Simulation summary

compound  space group  theory  RPA-corrected mean E_vac for a set of vacancies [eV]
tetragonal Ti2TaSi2  P4/mbm  r²SCAN with the RPA's correction  2.94
trigonal PdCu2  P-3m1  r²SCAN with the RPA's correction  1.31
orthorhombic Cu3Ga  Pmmn  r²SCAN with the RPA's correction  0.92
hexagonal CaCu2Al3  P6/mmm  r²SCAN with the RPA's correction  1.20
hexagonal CaPt5  P6/mmm  r²SCAN with the RPA's correction  1.41